Calculated properties

| compound | space group | case | functional | result |
|---|---|---|---|---|
| CeZr₂N₄ | Pnma | - | r2SCAN meta-GGA | ΔH_f -1.72 eV atom⁻¹ |
| Ca8Ga2As2Se7 | P-3m1 | - | r2SCAN+rVV10 | net spin moment 0.00 μB/atom |
| NaY14Ga3S12 | Cm | (101) surface | r2SCAN meta-GGA | E_surf 0.86 J/m2 |
| Ca₄VO₅ | I4/m | - | r2SCAN+U | magnetic energy difference ΔE = E_other − E_FM (lowest-energy other order) -26 meV per magnetic atom |
| (112)-oriented Pt₃Ga₂Si₄ surface | P4/mbm | - | r2SCAN meta-GGA | vacuum work function 4.71 eV |
| KLa2AgTe4 | P21/c | - | r2SCAN+rVV10 | average volume per atom 35.9 Å³ per atom |
| LiSc7Al(NH)(NH2)3F20 | P1 | - | r2SCAN meta-GGA | average volume per atom 11.5 Å³ per atom |
| (110)-oriented Cu₂SeS surface | Pna2₁ | - | r2SCAN meta-GGA | E_surf 0.46 J/m2 |
| Na₂Ru₂O₇ | Ima2 | - | r2SCAN meta-GGA | average volume per atom 11.8 Å³ per atom |
| In₂V₃Cl₈ | P6₃/mmc | - | HSE06 hybrid DFT | calculated E_gap 2.59 eV |
| (001)-oriented scheelite-type CaMoO₄ surface | - | - | r2SCAN meta-GGA | E_surf 0.56 J/m2 |
| Ta11Se2S3 | C2/m | - | r2SCAN+rVV10 | incompressibility 115 GPa |
| Ba3Ge2Po6 | R-3c | - | HSE06 hybrid DFT | net spin moment 0.00 μB/atom |
| K₂HgGeS₄ | I4̄2m | - | r2SCAN meta-GGA | ΔH_f -0.88 eV atom⁻¹ |
| In11(CN2)3N9 | P31m | - | r2SCAN meta-GGA | ρ 5.44 g/cm^3; formation energy with respect to competing phases 85 meV atom⁻¹; atomisation energy per atom 4.17 eV atom⁻¹ |
| Hf₆Hg₄C₅ | P3̄m1 | - | r2SCAN meta-GGA | calculated E_gap 0.00 eV |